formula	symmetry	expt.	method	enthalpy of formation [eV per atom]
monoclinic Au2Sc2SnS4	Pm	-	r2SCAN+rVV10	-1.28
γ-CuI	F-43m	formation enthalpy -67.8 kJ/mol, or -0.351 eV/atom (marshite, 298 K)	r2SCAN+rVV10	-0.17